Compound	Symmetry	System	Theory	Density of states within about 0.2 eV of the Fermi energy [states/eV per atom]
TiSn$_{2}$Se$_{6}$	C2/m	with the lattice vectors of ZrSn$_{2}$Se$_{6}$	rVV10	0.360
AgPt$_{2}$Cu	Pmmm	-	rev-vdW-DF2+SOC	0.846